{"formula": "Zn2SeTe", "sg": "P-4m2, tetragonal", "xc": "DFT (PBEsol)", "average volume per atom [A^3/atom]": 25}
{"formula": "rutile CrO2", "case": "-2.4% biaxial strain in (110), no Poisson relaxation", "xc": "DFT (PBEsol)", "magnetic moment per atom [μ_B/atom]": 0.7, "expt.": "unstrained CrO2 (P42/mnm): saturation moment per atom = 0.69 μB (0 K)"}